Within r2SCAN, Hf6In2N (Fm-3m, #225) is found to have a formation energy of -0.56 eV atom⁻¹.

The (100) surface of ZnAl2Se4 (I-4) was studied in r2SCAN+rVV10, where its ionization potential (IP) equals 6.12 eV.

Ba3Ga3As (Imm2, #44) was studied in r2SCAN, where its spin polarization of the current (negative for minority spin) equals 0.00 %, its minimum plasma frequency over all directions equals 0.72 eV, its plasma frequency maximized over polarization directions equals 2.65 eV, its resistivity × mean free path (ρλ) equals 48.9 10⁻¹⁶ Ω m², its ρ × λ (best axis) equals 25.4 10⁻¹⁶ Ω m² and its resistivity scaling figure of merit ρ_0 × λ (worst axis) equals 290.8 10⁻¹⁶ Ω m².

Na5Cu3(HAsO4)(AsO4)3 (P1) was studied in r2SCAN+U, where its density equals 3.99 g cm⁻³ and its energy relative to the most stable decomposition products equals -14 meV atom⁻¹.

Within Boltzmann equation in r2SCAN, with Ta's mass set to 32, wolframite-type ScTaO4 (P2/c) (temperature: 300, mass of: Ta, mass: 32.0) is found to have a relative coherence contribution to the lattice thermal conductivity at room temperature (BTE, r2SCAN, one element's mass changed) of 4.33 %, a relative weight of four-phonon processes in the scattering of heat-conducting phonons at room temperature after changing the mass of one atomic species (r2SCAN Boltzmann transport) of 3.7 %, a κ-weighted median phonon MFP at room temperature with mass substitution on one element (Boltzmann transport, r2SCAN meta-GGA) of 27.0 nm, an a-axis lattice thermal conductivity κ_lat at room temperature with mass substitution on one element (r2SCAN, phonon BTE) of 11.51 W/m-K, a b-direction κ_ph at room temperature from the Peierls–Boltzmann equation at the r²SCAN level, with one element assigned a different atomic mass of 8.72 W/m-K and a phonon thermal conductivity in the c direction at room temperature from the BTE with r2SCAN force constants and one element assigned a different mass of 13.68 W/m-K.

C15 CaNi2 (Fd-3m) was studied in r2SCAN, at 300 K with vibrations, where its r2SCAN volume at room temperature including vibrational effects equals 15.26 A^3/atom.

Within r2SCAN, the (041) face of SrCu4Si2 (Cmmm, #65) is found to have a work function φ of 3.65 eV.

Within anisotropic Eliashberg theory in r2SCAN, Sc2InSe (P6_3/mmc, #194) is found to have an anisotropic Eliashberg T_c (r2SCAN, with any spin-orbit correction) of 1.8 K.

The (30-31) surface of Fe3GaSi2 (P6/mmm) was studied in r2SCAN, where its γ_surf equals 1.97 J/m^2.

The (113) face of Er2ZnGe4 (Amm2, #38) was studied in r2SCAN+rVV10, where its γ_surf equals 0.91 J/m^2.

Within r2SCAN+rVV10, PrInTe2 (R-3m) is found to have a formation energy of -1.16 eV atom⁻¹.

Within r2SCAN+rVV10, AgCuHgGeSe4 (I-4) (remark: without scattering by electrons) is found to have a κ_lat along the a axis at room temperature from the phonon Boltzmann equation in r2SCAN of 0.64 W/m-K, a component of the lattice thermal conductivity tensor along b at room temperature (DFT-r2SCAN, BTE) of 0.64 W/m-K, a c-axis lattice thermal conductivity at room temperature from the Boltzmann transport equation with r2SCAN of 0.51 W/m-K, a r2SCAN-BTE orientationally averaged lattice thermal conductivity at room temperature in the isotopically pure limit of 0.60 W/m-K and a r2SCAN Boltzmann-transport lattice thermal conductivity κ_l along the best-conducting direction at room temperature of 0.64 W/m-K.